RPBE-D3//r2SCAN+rVV10 gives SiMe3(OH) adsorbed on hydroxylated monoclinic HfO2(-111), with 2.3 terminal OH and 2.3 bridging OH per nm² (associative (non-dissociative) adsorption at 0.76 nm⁻²) (remark: not checked against measurements) an adsorption energy (negative if bound) of -1.32 eV.
ωB97M-V//r2SCAN+rVV10 predicts that octafluorocyclobutane adsorbed on amorphous SiO2 with 4.1 Si-CH3 per nm² (associative (non-dissociative) adsorption at 0.69 nm⁻²) (remark: not checked against measurements; one small patch, and a learned potential made the glass) has an adsorption energy (negative if bound) of -0.40 eV.
rev-vdW-DF2 predicts that CH3I on Ir(111) (remark: this method missed its lab check) has an adsorption energy (negative if bound) of -1.06 eV and a formation energy (against CH4(g), HI(g) and H2(g)) of -0.40 eV.
r2SCAN+rVV10 predicts that MeNH2 adsorbed on bare Rh(111) (associative (non-dissociative) adsorption at 1.01 nm⁻²) (remark: this method missed its lab check) has an adsorption energy (negative if bound) of -1.50 eV.
RPBE//rev-vdW-DF2 predicts that Co(Me-amd)2 adsorbed on Co/Si-terminated CoSi(100) precovered with 6.4 Cl per nm² (1.56 nm² cell, Me-amd: N,N'-dimethylacetamidinate) (remark: the same calculation in rev-vdW-DF2 missed its lab check on clean surfaces) has an adsorption energy (negative if bound) of 1.70 eV.
optB88-vdW//rev-vdW-DF2 predicts that CH3CH2OH/Ru(0001) with 1.3 preadsorbed C6H5C2H5 per nm² (1.59 nm² cell, PhEt: ethylbenzene) (remark: the same calculation in rev-vdW-DF2 missed its lab check on clean surfaces) has an adsorption energy (negative if bound) of -0.79 eV.
ωB97M-V//r2SCAN+rVV10 predicts that atomic F adsorbed on Si0.5Ge0.5(100)-(2×1), with one Cl on each dimer atom (coverage 0.82 per nm²) (remark: not checked against measurements; one random arrangement of the alloy; a bond of the surface opens) has an adsorption energy (negative if bound) of -4.00 eV and an adsorption energy (against half a free F2 molecule) of -3.18 eV.
r2SCAN+rVV10//rev-vdW-DF2 predicts that H2O on a tetragonal MoSi2(110) surface terminated by both Mo and Si atoms (remark: the same calculation in rev-vdW-DF2 missed its lab check) has an adsorption energy (negative if bound) of -0.81 eV.
rev-vdW-DF2//r2SCAN+rVV10 gives CoCp(CO)2 adsorbed on AlN(0001), with NH2 on three in four of the top Al atoms and NH3 on the rest (associative (non-dissociative) adsorption at 1.00 nm⁻²) (remark: not checked against measurements; the slab has an unscreened polarization field) an adsorption energy (negative if bound) of -0.51 eV.
RPBE-D3//r2SCAN+rVV10 gives NH3 precursor or reactant on an unpassivated β-Si3N4(0001) surface (associative (non-dissociative) adsorption at 0.67 nm⁻²) (remark: not checked against measurements; the surface is metastable, as it has a lower form) an adsorption energy (negative if bound) of -2.55 eV.
CCSD(T)-corrected RPA+rSE//r2SCAN+rVV10 gives AlCl3 on the Si(100)-(2×1):Br surface, one Br on every dimer atom (associative (non-dissociative) adsorption at 0.85 nm⁻²) (remark: not checked against measurements; counts from the monomer, though the vapour can be largely dimers) an adsorption energy (negative if bound) of -0.50 eV.
rev-vdW-DF2//r2SCAN+rVV10 gives PH3/bixbyite-In2O3(111) (clean surface) (associative (non-dissociative) adsorption at 0.56 nm⁻²) (remark: not checked against measurements; electrons probably enter the slab's conduction band, so it's sensitive to the cell and method; a lower structure may have been missed; a bond of the surface opens) an adsorption energy (negative if bound) of -1.25 eV.